Simulation summary

Q: What does DFT (r2SCAN) give for Y at the Sc position (YSc) in CaScCuS<sub>3</sub> in Cmcm, orthorhombic (1 in 6)?
A: The lattice constant a is 3.758 Å, the lattice constant b is 12.52 Å, the lattice constant c is 9.866 Å, the mean distance from the doped site to its 6 nearest neighbours is 2.726 Å and the change in volume per atom is 1.912 %.

Q: What does r²SCAN+D3(BJ) give for Nb2WMo2S10 in Cm?
A: The formation energy is -1.1 eV per atom.

Q: What does DFT (PBEsol) give for Sr<sub>2</sub>Ni<sub>4</sub>AlGe<sub>3</sub> in P-4m2, tetragonal?
A: The density of states within about 0.4 eV of the Fermi level is 0.685 states/eV per atom.

Q: What does PET-OMat-S (machine-learned potential) give for TiNbV in P4/nmm, tetragonal?
A: The elastic constant C11 is 190.8 GPa, the elastic constant C12 is 105.0 GPa, the elastic constant C13 is 111.4 GPa, the elastic constant C33 is 174.7 GPa and the elastic constant C44 is -20.33 GPa.